Computed values

Crystal  Case  Functional  Remark  Result
clean anatase-TiO2(101) slab  surface O atom (bonded to 2 Ti, and to Al of the adsorbate; level with the adsorbate-free surface's top heavy atom) beside intact adsorbed AlMe2Cl, surface coverage 0.86 nm⁻²  HSE06 ΔSCF on r2SCAN+rVV10 geometries  its lab check passed, but had no case like this  O 1s core ionization energy (relative to the vacuum level of the surface with no adsorbate, calibrated using one experimental peak) 536.11 eV; ΔEB(O 1s) relative to the substrate line 0.46 eV
SiO2 (amorphous, 4.1 surface OH per nm²)  surface O atom (bonded to Si, and to Hf of the adsorbate; 0.7 Å below the adsorbate-free surface's top heavy atom) beside reacted Hf(OiPr)4 (split into C9H21HfO3 (on O) and C3H7O (on Si)), surface coverage 0.34 nm⁻²  PBEsol ΔSCF on r2SCAN+rVV10 geometries  its lab check passed, but had no case like this; one small patch, and a learned potential made the glass; the surface is metastable, as it has a lower form; other products may be lower  O 1s core ionization energy (relative to the vacuum level of the surface with no adsorbate, calibrated using one experimental peak) 536.15 eV; ΔEB(O 1s) relative to the substrate line -2.01 eV
adsorbate-free Ir(111)  O atom (bonded to C; O-C 1.14 Å; one of 2 alike) of intact adsorbed dicobalt hexacarbonyl tert-butylacetylene, surface coverage 0.63 nm⁻²  r2SCAN ΔSCF on r2SCAN+rVV10 geometries  its lab check passed, but had no case like this; partly dissociated, with a bond stretched by over 18%; at best metastable, as a reacted form is lower; a charge-transfer final state, so the main line may lie higher  O 1s binding energy (referenced to the Fermi level, calibrated to one measured line) 532.32 eV
(0001)-oriented α-Al2O3 with its surface hydroxylated to 15.3 bridging OH per nm²  surface O atom (bonded to 2 Al, and to N of the adsorbate; accepting an H bond from O; level with the adsorbate-free surface's top heavy atom) beside reacted atomic N (turned into NH (with H from the slab, on O)), surface coverage 0.73 nm⁻²  HSE06 ΔSCF on r2SCAN+rVV10 geometries  its lab check passed, but had no case like this; other products may be lower  O 1s core ionization energy (relative to the vacuum level of the surface with no adsorbate, calibrated using one experimental peak) 536.56 eV; ΔEB(O 1s) relative to the substrate line 2.40 eV
hydroxylated monoclinic HfO2(-111) surface (2.3 terminal OH/nm², 2.3 bridging OH/nm²)  O atom (in C6H14O2Ti; bonded to C and Ti) of the adsorbed product of the step O-H* + O-Ti(OiPr)3* → (O)2Ti(OiPr)2* + iPrOH (earlier: Ti(OiPr)4 binds at O-H and loses OiPr as iPrOH), surface coverage 0.76 nm⁻²  r2SCAN ΔSCF on r2SCAN+rVV10 geometries  its lab check passed, but had no case like this; the product may have lower forms  O 1s core ionization energy (relative to the vacuum level of the surface with no adsorbate, calibrated using one experimental peak) 536.23 eV; ΔEB(O 1s) relative to the substrate line 1.02 eV; initial-state term of ΔEB(O 1s) relative to the substrate line 0.57 eV; core-hole screening contribution to the O 1s BE shift relative to the substrate signal 0.45 eV
OH-terminated m-ZrO2(-111) (4.5 bridging OH nm⁻²)  surface O atom (bonded to 3 Zr, and to Zr of the adsorbate; 0.8 Å below the adsorbate-free surface's top heavy atom) beside intact adsorbed ZrCp(NMe2)3, surface coverage 0.75 nm⁻²  HSE06 ΔSCF on r2SCAN+rVV10 geometries  its lab check passed, but had no case like this; partly dissociated, with a bond stretched by over 18%; a bond of the surface opens  O 1s core ionization energy (relative to the vacuum level of the surface with no adsorbate, calibrated using one experimental peak) 534.40 eV; ΔEB(O 1s) relative to the substrate line -0.24 eV
hydroxyl-covered wurtzite-type ZnO(0001) bearing 5.6 bridge-bonded OH groups per square nanometer  O atom (in C2H7GaNO; bonded to H and Ga) of the adsorbed product of the step O-Ga(NMe2)2* + H2O → O-Ga(NMe2)(OH)* + HNMe2 (earlier: Ga(NMe2)3 monomer binds at O-H and loses NMe2 as HNMe2), surface coverage 0.92 nm⁻²  HSE06 ΔSCF on r2SCAN+rVV10 geometries  its lab check passed, but had no case like this; the slab has an unscreened polarization field; the slab's own field lowers the top's lines by roughly 0.2 eV against the substrate's; the product may have lower forms  O 1s core ionization energy (relative to the vacuum level of the surface with no adsorbate, calibrated using one experimental peak) 534.32 eV; ΔEB(O 1s) relative to the substrate line 1.20 eV
hydroxylated hexagonal La2O3(0001) (10.0 OH/nm²)  O atom (in C5H7O2; bonded to C, and to La of the surface) of reacted acetylacetone (enol) (split into C5H7O2 (on La) and H (on O)), surface coverage 0.83 nm⁻²  r2SCAN ΔSCF on r2SCAN+rVV10 geometries  its lab check passed, but had no case like this; one of several forms of this termination; the surface is metastable, as it has a lower form; other products may be lower; a little less sure, as it converged slowly  O 1s core ionization energy (relative to the vacuum level of the surface with no adsorbate, calibrated using one experimental peak) 535.09 eV